{"formula": "CrMoNi6", "sg": "P4/mmm", "xc": "r²SCAN", "theoretical VBM–CBM gap [eV]": 0.0}
{"formula": "BiAsTeSe2", "sg": "R3m", "xc": "r2SCAN+rVV10", "theoretical VBM–CBM gap [eV]": 0.5}
{"formula": "O7RuTeTi", "sg": "P21/c", "xc": "r²SCAN", "theoretical VBM–CBM gap [eV]": 0.8}
{"formula": "GeH11N30ReSi17", "sg": "P1", "xc": "r²SCAN", "theoretical VBM–CBM gap [eV]": 1.1}
{"formula": "SeTa", "sg": "C2/m", "xc": "r2SCAN+rVV10", "theoretical VBM–CBM gap [eV]": 0.0}
{"formula": "CaCu2O2", "sg": "I41/amd", "xc": "HSE", "theoretical VBM–CBM gap [eV]": 2.8}
{"formula": "NiB2O4", "sg": "C2/c", "xc": "HSE", "theoretical VBM–CBM gap [eV]": 5.3}
{"formula": "CaCo4N4", "sg": "I4/m", "xc": "r²SCAN", "theoretical VBM–CBM gap [eV]": 0.0}
{"formula": "Cs5Li3Al6TiF30", "sg": "Cm", "case": "start: HSE06", "xc": "GW (G0W0@HSE06)", "theoretical VBM–CBM gap [eV]": 10.3}
{"formula": "Hf3O20Th7", "sg": "P1", "xc": "HSE", "theoretical VBM–CBM gap [eV]": 6.4}
{"formula": "BeF23H6Li6O3V3", "sg": "R3", "xc": "HSE", "theoretical VBM–CBM gap [eV]": 5.6}
{"formula": "AgCu3S8", "sg": "R-3", "xc": "r2SCAN+rVV10", "theoretical VBM–CBM gap [eV]": 0.0}